Calculations on a neutral aluminum vacancy (next to 2 Ag, 8 Al and 2 Cu) in Al9CuAgTi (space group No. 99) (24 atoms per supercell, pure elements as reference) with DFT-PBEsol (remark: doubtful) yield a formation energy E_f of 0.54 eV.
With r²SCAN-L, we obtain for neutral antisite gallium on the indium sublattice in ordered Sc0.25In0.25Ga0.5N (space group No. 166) (32 atoms per supercell) a theoretical largest gap near EF of 1.666 eV and a theoretical energy separation between the highest filled and lowest empty states of 1.666 eV.
Calculations on ZrHfCN(100) (space group No. 119) (d_slab = 4.6 Å) with DFT-PBEsol yield a vacuum work function of 2.62 eV.
With rVV10, we obtain for an ultrathin sheet of AsP3 (space group No. 6) (N = 2 layers) (remark: doubtful) an E_vac − E_VBM of 5.28 eV.
With DFT-PBEsol, we obtain for the (100) surface of D023 ZrAl3 (space group I4/mmm) (6.0 Å film) a surface energy of 1.88 J m⁻².
With DFT-r2SCAN, we obtain for Au substituting for Cd (site 1 of 3) in Cd3ZnSSe3 (space group Pm) (1 in 12) a substitution energy E_sub of 2.42 eV.
With vdW-DF-cx, we obtain for the (100) surface of MoIr2Co (space group I4/mmm) (3.8 Å film) (remark: doubtful) a spin polarization ratio near the Fermi energy of -4.95 %.
Calculations on tin incorporated on the antimony sublattice (3-fold site) in YSb4Te7 (space group No. 164) (on 1 of 12 sublattice sites) with r²SCAN+D3(BJ) yield a substitution energy E_sub of -1.14 eV.
With DFT-r2SCAN, we obtain for GaAl4NP4 (space group No. 44) a formation energy of -0.70 eV/atom.
With DFT-r2SCAN, we obtain for gallium incorporated on the zinc sublattice in ZnY3 (space group No. 123) (on 1 of 8 sublattice sites) a substitution energy E_sub of -0.62 eV.
With DFT-HSE06, we obtain for W5Ta2Ti (space group No. 139) a near-Fermi-level density of states (DOS, window half-width ≈ 0.4 eV) of 0.724 states/eV per atom.
Calculations on a neutral fluorine vacancy (site 1 of 2) in VBaKF6 (space group No. 156) (27 atoms per supercell) with DFT-PBEsol yield a net spin magnetisation per cell of 7 Bohr magnetons and a highest spin moment of any atom of 1.843 Bohr magnetons.